rev-vdW-DF2 gives *CH₃CCHC(CH₂)O → *CH₃CCHC(CH)O + *H over Mo(321) a carbon-hydrogen distance in the activated complex (bond being broken) of 1.58 Å, an imaginary frequency of the transition state (magnitude, rigid slab) of 1019 cm-1, a q_Bader(ads) at the TS of -2.14 e and a ZPE difference between transition state and initial state of -0.18 eV.